Computed values

EV93 run on CH4N2Se (Pmc21) finished: calculated band gap = 3.1 eV
HSE06 run on rhombohedral O6SnSrZr2 (R3, no. 146), at 16 GPa finished: calculated band gap = 3.5 eV
HSE12 run on tetragonal AgAuB2S4 (I-4, no. 82) finished: calculated band gap = 3.0 eV
r²SCAN run on tetragonal Ba2HgNRu (P4/mmm, no. 123) finished: calculated band gap = 0.0 eV
r²SCAN run on Sc2NbB6 (P6/mmm), +5.4% shear strain between [11-20] and [1-100] finished: calculated band gap = 0.0 eV
HSE06+D3(BJ) run on CBrN (I4mm) finished: calculated band gap = 6.3 eV
HSE06 run on tetragonal O2Sc (I41/amd, no. 141) finished: calculated band gap = 0.0 eV
r²SCAN run on monoclinic Cd3S2Te2Zn (Pm, no. 6) finished: calculated band gap = 0.7 eV
HSE06 run on tetragonal AuBi3In3 (I4mm, no. 107) finished: calculated band gap = 0.0 eV
HISS run on orthorhombic Ag3CuLiZn4 (Imm2, no. 44) finished: calculated band gap = 0.0 eV
GGA-PBEsol run on tetragonal MoZn (I4/mmm, no. 139), +2% biaxial strain in the (100) plane finished: calculated band gap = 0.0 eV
HSE06+D3(BJ) run on C3H5AuClN (P21/m), at 1 GPa finished: calculated band gap = 4.4 eV